First-principles data

[DFT-HSE06] monoclinic Mo2Ti3WC6 (space group No. 12): calculated bandgap energy = 0.00 eV
[DFT-HSE06] ScNi2Al2 (space group P4/nmm), (100) surface, 3.8 Å film: calculated bandgap energy = 0.00 eV
[HSE12s] tetragonal InZn2Hf3 (space group No. 123): calculated bandgap energy = 0.00 eV
[DFT-HSE06] orthorhombic Pd2Sc2Ge3 (space group No. 63), (010) surface, t_film = 8.8 Å: calculated bandgap energy = 0.00 eV
[HSE12s] orthorhombic Ag2GeSTe2 (space group No. 36), (010) surface, t_film = 3.6 Å: calculated bandgap energy = 2.30 eV
[HSEsol+SOC] Bi2Sb4STe8 (space group Cm) (remark: doubtful: the gap is so narrow that the bands may be crossed or inverted): calculated bandgap energy = 0.13 eV
[DFT-r2SCAN] NiSiP2 (space group P3m1): calculated bandgap energy = 0.00 eV
[WC] tetragonal V4K3CsN8 (space group No. 115): calculated bandgap energy = 0.53 eV
[DFT-HSE06] orthorhombic Sr2Si (space group No. 62): calculated bandgap energy = 0.75 eV
[DFT-HSE06] rutile VO2 (space group No. 136), (110) surface, t_film = 12.8 Å (remark: doubtful): calculated bandgap energy = 0.69 eV [observed: bulk VO2 (monoclinic M): band gap 0.7 eV (approximate, insulating low-temperature phase)]
[HSE03] hexagonal Lu2MgB6 (space group No. 191): calculated bandgap energy = 0.00 eV
[HSE12s] trigonal Al2CuRu3 (space group No. 164): calculated bandgap energy = 0.00 eV